r2SCAN+rVV10 gives CrO(PO4) in Pnma a site magnetic moment (max.) of 0.79 μB, a saturation magnetic polarisation Js of 0.00 T and an energy of the lowest non-ferromagnetic order relative to the ferromagnetic state of -8 meV per magnetic atom.

r2SCAN meta-GGA gives Nb2AlC MAX phase a second-highest principal plasma energy divided by the highest of 1, a planar-surface αs of 48 %, a visible light transmittance of a film 200 nm thick of 0.00 %, a plasmonic quality factor −ε1/ε2 at 555 nm of 0.00, a reflectivity R(λ = 555 nm) of 42 % and an absolute reflectance anisotropy between polarizations at 555 nm of 3 points.

Experiment gives NiWO4 (P2/c) a formation enthalpy of -270.9 kcal/mol (298 K). r2SCAN+U gives monoclinic NiWO4 a heat of formation of -1.94 eV/atom.

r2SCAN, on the structure from HSE06, of the electrons alone, at long wavelengths gives TmCu3S3 in R-3 a r2SCAN refractive index of 2.906 and a birefringence Δn (r2SCAN) of 0.139.

r2SCAN meta-GGA gives Na2CN2 in I4/mmm a maximum zone-center phonon frequency without the nonanalytic correction of 1998 cm^-1, a position of the strongest Raman peak between 700 and 1400 cm⁻¹ of 1280 cm^-1, an absolute Raman efficiency of the dominant line in the 700–1400 cm⁻¹ window of 64.0 10⁻⁹ per cm and steradian, a Raman area ratio A_peak/A_total (strongest peak within 700–1400 cm⁻¹ over full spectrum) of 47 % and a total Raman scattering efficiency in the 700–1400 cm⁻¹ range (excluding LO modes) of 64.0 10⁻⁹ per cm and steradian.

Measurements on NbN0.8 (alloy, tetragonal, I4/mmm) find a superconducting temperature of 8.9 K. isotropic Eliashberg theory in r2SCAN predicts that Nb5N4 in I4/m has a Tc (isotropic Migdal–Eliashberg) of 19.8 K.

r2SCAN meta-GGA gives Zr2Si in I4/mcm an electrical resistivity of a square nanowire 8 nm wide at 300 K (r2SCAN, with any SOC correction) of 20.0 μΩ-cm, an electron transport relaxation time τtr at 300 K (Drude model, r2SCAN, incl. any SOC correction) of 19.1 fs, a phonon contribution to the resistivity at 77 K from Ziman's formula with the r2SCAN functional and any spin-orbit coupling (SOC) correction of 2.44 μΩ-cm, a bare plasma frequency from the r2SCAN functional, after any correction for spin-orbit effects of 3.54 eV, a relative increase in electron-phonon resistivity with temperature at 300 K in r²SCAN (spin-orbit correction included, if any) of 0.380 % per K and an electrical resistivity anisotropy ratio (max/min) of 2.61.

Boltzmann equation in r2SCAN+rVV10 gives Cu2CdSiSe4 in Pmn21 a coherence fraction κC/(κP + κC) at 300 K from r2SCAN BTE calculations of 4.30 %, a maximum-to-minimum directional phonon thermal conductivity ratio at 300 K from vdW-corrected r²SCAN of 1.47, a lowest directional κL at 300 K (r2SCAN+vdW) of 2.16 W/mK, a mean relative phonon linewidth at 300 K (dispersion-corrected r2SCAN) of 3.2 % and an average lattice thermal conductivity at 300 K from the Boltzmann transport equation with r2SCAN of 2.78 W/mK.

perturbation theory (r2SCAN) gives Na2ZnPtO4 in P2/c (temperature: 600, bands: hse06, carriers: holes, doping: 19) an electronic contribution to the dielectric constant as entered in AMSET of 4.5.

r2SCAN+rVV10 gives the (11-23) surface of La4SiO2 in R-3m a workfunction of 2.47 eV.

r2SCAN meta-GGA gives the (112) surface of chalcopyrite BeSnAs2 in I-42d (remark: may be polar) a surface energy per unit area of 0.88 J/m².

r2SCAN+rVV10 gives MgZn4S5 in P3m1 a r2SCAN Boltzmann-transport lattice thermal conductivity κl along the best-conducting direction at 300 K of 23.91 W/mK.

r2SCAN meta-GGA gives BaSr3Zr4O12 in P4/mmm a r2SCAN electronic dielectric constant of 4.27.

Meep, on r2SCAN+U with the gap of HSE06 gives HfV2O6 in Pbcn an ER of the wire-grid polarizer (WGP) at 193 nm of 37.8 dB and a transmittance of the wire-grid polariser at a wavelength of 193 nm of 25 %.

G0W0@r2SCAN gives ZrNb2C2 in Immm a G0W0 quasiparticle lifetime of electrons 2 eV above the Fermi level of 10.3 fs, a G0W0 electron inelastic scattering length at 2 eV of 4.3 nm, a G0W0 electron inelastic scattering length at 5 eV of 0.6 nm, a G0W0 hole lifetime at 2 eV of 6.1 fs and an inelastic scattering length of holes at 2 eV in the G0W0 approximation of 2.1 nm.

r2SCAN, from the optical spectrum predicts that TiTe5 in Cmcm has an intraband plasma frequency of 2.29 eV.